{"compound": "Ba-doped polar orthorhombic ZrO2 (Pca2₁) with Ba on 6.25% of cation sites and charge-compensating vacancies on 3.12% of O sites", "system": "in-plane cell vectors of the polar phase's (111) plane scaled by +2% biaxial strain, own orientation of lowest energy, one special quasi-random Zr30Ba2O62 cell", "method": "r²SCAN+rVV10", "remark": "the best-oriented polar phase is strongly distorted", "mean q_B(Ba) [e]": 1.55, "mean q_B(Zr) [e]": 2.68, "mean q_B(O) [e]": -1.35}
{"compound": "vacancy-compensated Ba-doped Hf0.25Zr0.75O2 in the antipolar Pbca structure, 3.12% Ba on cation sites, 1.56% V_O on O sites", "system": "zero stress, one Zr24Hf7BaO63 special quasirandom structure (SQS)", "method": "r²SCAN+rVV10", "mean q_B(Ba) [e]": 1.53, "mean q_B(Zr) [e]": 2.68, "mean q_B(Hf) [e]": 2.73, "mean q_B(O) [e]": -1.35}
{"compound": "Ba-doped polar orthorhombic Hf0.5Zr0.5O2 (Pca2₁) with Ba on 6.25% of cation sites and charge-compensating vacancies on 3.12% of O sites", "system": "(111) film, 0% epitaxial strain, one Hf15Zr15Ba2O62 SQS supercell", "method": "r²SCAN+rVV10", "mean q_B(Ba) [e]": 1.53, "mean q_B(Hf) [e]": 2.72, "mean q_B(Zr) [e]": 2.67, "mean q_B(O) [e]": -1.35}